transition-state theory on rev-vdW-DF2//r2SCAN+rVV10 predicts that the reaction O-H* + Hf(NO3)4 → O-Hf(NO3)3* + HNO3 at a full inhibitor layer of aniline (bound by aniline + OH* → C6H6N* + H2O; 4.2 per nm²) on amorphous HfO2 with 6.7 OH per nm² (1.19 nm² cell, gas at 10 Pa) (remark: not checked against measurements; a surface atom is drawn up, over an unknown barrier; from a constrained structure, not a true saddle; one patch of a glass that a learned potential made; the top may be a constrained point on the way into the layer; with estimated vibrations) has a log10 k_fwd (k_fwd in s⁻¹, adsorbed reactant) at 250 °C of -10.6.